Computed values

GGA-PBEsol predicts that NbMoO5 (space group Amm2) (remark: doubtful) has a maximum spin magnetic moment on a single atom of 0.491 Bohr magnetons.